DFT results

Crystal; Space group; Theory; N(E) within ~0.2 eV of EF [states/eV per atom]; VRH shear modulus G [GPa]; E_VRH [GPa]; C11 [GPa]; C12 [GPa]; C44 [GPa]
TaW2; Fd-3m; PBEsol; 0.921; 87.78; 237.8; 361.7; 228.3; 105.5